First-principles data

compound & space group & case & functional & remark & D(E) averaged from about 0.2 eV below to about 0.2 eV above EF [states/eV per atom] \\
\hline
Ti2ZrS3Se3 & P3m1 & ε = +4.5% along [1-100], all other strain components zero & rev-vdW-DF2 & doubtful & 0.194 \\